Calculated properties

## La2Zn3In2 in C2/m
r2SCAN meta-GGA results
nearest-neighbour spacing d(Zn–Zn): 2.56 angstrom
NN Zn–In separation: 2.77 angstrom
NN La–Zn separation: 3.24 angstrom

## LaIrPt in P-6m2
r2SCAN meta-GGA results
5d orbital population per La atom (occupied states): 2.0
barycentre of the filled part of the La 5d band referenced to the Fermi energy: -2.71 eV
4f orbital population per La atom (occupied states): 0.2
barycentre of the filled part of the La 4f band referenced to the Fermi energy: -1.68 eV
5d orbital population per Ir atom (occupied states): 8.1
barycentre of the filled part of the Ir 5d band referenced to the Fermi energy: -2.12 eV

## Sr2Pd5Sn3 in Ibam
r2SCAN meta-GGA results
4d orbital population per Pd atom (occupied states): 9.5
barycentre of the filled part of the Pd 4d band referenced to the Fermi energy: -2.92 eV
5s orbital population per Sn atom (occupied states): 1.5
barycentre of the filled part of the Sn 5s band referenced to the Fermi energy: -7.65 eV
5p orbital population per Sn atom (occupied states): 2.9
barycentre of the filled part of the Sn 5p band referenced to the Fermi energy: -2.90 eV

## SrAlCr2O8 in Cm
r2SCAN+U results
NN Cr–O separation: 1.63 angstrom
NN Al–O separation: 1.87 angstrom
NN Sr–O separation: 2.61 angstrom

## YCoZn in C2/m
r2SCAN meta-GGA results
volume: 18 Å^3/atom

## Fe6NiGaN2 in Fm-3m
r2SCAN meta-GGA results
4p orbital population per Ga atom (occupied states): 2.7
barycentre of the filled part of the Ga 4p band referenced to the Fermi energy: -3.82 eV
2p orbital population per N atom (occupied states): 4.3
barycentre of the filled part of the N 2p band referenced to the Fermi energy: -6.98 eV

## TaPt8 in I4/mmm
r2SCAN meta-GGA results
N(E_F) with SOC: 0.84 per eV per atom
binding energy per atom relative to free atoms (SOC included): 5.83 eV per atom

## V3FePd12 in P4/mmm
r2SCAN meta-GGA results
NN V–Pd separation: 2.70 angstrom
NN Fe–Pd separation: 2.73 angstrom
nearest-neighbour spacing d(Pd–Pd): 2.73 angstrom